Q: What does HSE06 give for Ar at an interstitial site in cubic ordered Mg0.125Zn0.875Se in F-43m (ordered phase of the alloy) (remark: a lower state may be missing; this method missed its lab check)?
A: The only stable charge state is 0.00 e.

Q: What does DD-RSH-CAM give for Sb on the Bi site in tellurobismuthite (bismuth(III) telluride) (remark: this method missed its lab check)?
A: The only stable charge state is 0.00 e.

Task: estimate the r2SCAN+rVV10 with HSE06 band edges result for Te on Se's site in wurtzite CdSe in P63mc.
Answer: only stable charge state 0.00 e

Task: estimate the HSE06 result for Ar at an interstitial site in cubic ordered Ga0.875Al0.125As in F-43m (ordered phase of the alloy) (remark: a lower state may be missing; this method missed its lab check).
Answer: only stable charge state 0.00 e

Q: What does HSE06 give for Bi on the Sb site in rhombohedral antimony(III) telluride (remark: this method missed its lab check)?
A: The only stable charge state is 0.00 e.

Q: What does r2SCAN with HSE06 band edges give for Er on the Ga site in cubic ordered Ga0.75Al0.25P in P-43m (ordered phase of the alloy)?
A: The only stable charge state is 0.00 e.

Q: What does HSE06 give for Rh on the As site in alpha-arsenic tritelluride (4i Wyckoff site, 6 Te neighbours, mean distance 2.87 Å) (remark: a further charge may be stable; this method missed its lab check)?
A: The only stable charge state is 0.00 e.